DFT results

When SrNiGe2 (11-20) (space group No. 166) (4.0 Å film) is calculated with hybrid DFT (HSE06), the E_vac − EF is 3.25 eV.

When As substituting for Se (site 2 of 2) in Cd3SSe2 (space group P31m) (1 in 12) is calculated with DFT (PBEsol), the energy of substitution is 2.12 eV.

We ran DFT-LDA on RhAu2Bi4 (space group No. 12) and found that its D(E) averaged from about 0.4 eV below to about 0.4 eV above EF is 0.474 states/eV per atom.

We ran DFT (r2SCAN) on Pb substituting for In (3-fold site) in In2S (space group R-3m) (1 in 16) and found that its lattice constant a is 3.949 Å, its c-axis lattice parameter is 34.55 Å, its mean dopant-site bond length (CN = 3) is 2.920 Å and its change in cell volume per atom is 2.715 %.

When SrCo2Sb2 (100) (space group No. 139) (8.6 Å film) is calculated with DFT (r2SCAN), the magnetization M is 0.60 Bohr magnetons per atom.

When HfCoAl5 (space group No. 123) is calculated with HSE12s, the D(E) averaged from about 0.4 eV below to about 0.4 eV above EF is 0.256 states/eV per atom.

When a (001) film of YCoAl2 (about 14 Å thick, with Ga for the outermost Al) is calculated with DFT (PBEsol), the E_vac − EF is 4.22 eV.

When the (10-10) surface of RhCu5 (space group R32) (3.8 Å film) is calculated with MACE-MPA-0 (machine-learned potential), the E_surf is 1.60 J m⁻².